Computed values

We ran PW91 on TaNbC2 (R-3m) (ε_[0001] = +1.5%, uniaxial) and found that its density of states within about 0.2 eV of the Fermi energy is 0.339 states/eV per atom and its ⟨v_F⟩ is 7.466 10⁵ m/s.